DFT results

LiInPu2Cl8 (P2/m) by HSE06 → theoretical band gap 2.5 eV
Fr2K4Zn2O5 (C2/m) by HSE06 → theoretical band gap 2.9 eV
Sc4Ru2PdGa (R-3m) by r2SCAN → theoretical band gap 0.0 eV
Cs6HgCl8 (R-3) by HSE06 → theoretical band gap 4.4 eV
BaAg2SiTe3Se (Cm) by HSE06 → theoretical band gap 0.9 eV
Rb2KCu2Cl7 (I4/mmm) by HSE06 → theoretical band gap 0.0 eV
CsPuGeS3 (P2_1/m) by HSE06 → theoretical band gap 1.4 eV
CsLiPuBr5 (C2/c) by r²SCAN+rVV10 → theoretical band gap 0.9 eV
Y2Zr2O7 (Fd-3m) by HSE06 → theoretical band gap 4.4 eV
C17H14ClNO2 (P-1) by HSE06 → theoretical band gap 3.5 eV
PON (P3_2) by HSE06 → theoretical band gap 7.2 eV
C2H10AlN (P2_1/c) by r²SCAN+rVV10 → theoretical band gap 5.5 eV
Ba5Ta4O15 (P-3m1) by HSE06 → theoretical band gap 4.5 eV; vs experiment: band gap 3.9 eV (layered perovskite type, powder)
K5NpO4(O2)2 (I-4) by HSE06 → theoretical band gap 2.8 eV
LiC2O2 (C2/m) by HSE06 → theoretical band gap 3.7 eV
84R-SiC (R3m) by HSE06 → theoretical band gap 2.9 eV; vs experiment: SiC (21R): band gap 2.85 eV (4 K, indirect, exciton energy gap (exciton binding energy not added))
GaO (P41212) by GW (G0W0@r²SCAN) → theoretical band gap 5.7 eV
BaAs (Immm) by HSE06 → theoretical band gap 0.8 eV
C34H24N6O10Zn2 (P-1) by HSE06 → theoretical band gap 3.5 eV
Sr4MgV3O12 (I4/mmm) by HSE06 → theoretical band gap 1.9 eV
CsHBrCl (Ima2) by HSE06 → theoretical band gap 5.9 eV
BaAg2F6 (C2/c) by HSE06 → theoretical band gap 3.1 eV
RaPtH6 (R-3m) by HSE06 → theoretical band gap 4.2 eV
TlCoScCl6 (C2) by HSE06 → theoretical band gap 3.9 eV
C13H10BrN3 (P2_1) by HSE06 → theoretical band gap 3.2 eV
Zr2Ru3Sb2 (R3m) by HSE06 → theoretical band gap 1.2 eV
CsCuZrTe2S (Cmcm) by r²SCAN+rVV10 → theoretical band gap 0.1 eV
KInH (R-3m) by HSE06 → theoretical band gap 0.0 eV
GaTi2S4 (Fd-3m) by HSE06 → theoretical band gap 0.2 eV
Cd3(PO4)2 (P2_1/c) by HSE06 → theoretical band gap 4.1 eV
NiPdAs (Pnma) by r2SCAN → theoretical band gap 0.0 eV
Sr3LaMg8 (R3m) by r2SCAN → theoretical band gap 0.0 eV